Calculated properties

When ScInGa2O6 (P-3m1) is calculated with PBE, the mean atomic volume is 11.8 Å³ per atom.
When WCrO6 (P4cc, No. 103) is calculated with PET-OMAD-S (machine-learned potential), the mean atomic volume is 12.7 Å³ per atom.